GaN, pair made of a substitutional In impurity at the Ga site and a substitutional Mg impurity at the Ga site, charge 0, spin 1/2, about C1 symmetry, nucleus: Ga with 4 N at 1.91 to 1.96 Å, 1.91 Å from the atom with the most spin, the highest in isotropic coupling's size of 3 such | PBEsol on HSE06 geometries (remark: may not be the lowest state of this charge; the cell is far too small for this state; not a gapped ground state in this method; sensitive to the k-mesh; the isotropic part lacks core polarization) | A_iso(⁶⁹Ga): -19.6 MHz | Ga-69 dipolar hyperfine constant A_dip (A∥ = A_iso + 2A_dip): 0.95 MHz
β-Ga2O3 (C2/m), pair made of a substitutional Li impurity at the Ga site and an interstitial Li atom, charge 0, spin 1/2, on the Ga site with 4 O at a mean 1.84 Å, about C1 symmetry, nucleus: Ga with 4 O at 1.82 to 1.87 Å, 3.26 Å from the atom with the most spin | PBEsol on HSE06 geometries (remark: a lower, rearranged state exists; the isotropic part lacks core polarization) | A_iso(⁶⁹Ga): -22.2 MHz | Ga-69 dipolar hyperfine constant A_dip (A∥ = A_iso + 2A_dip): 0.67 MHz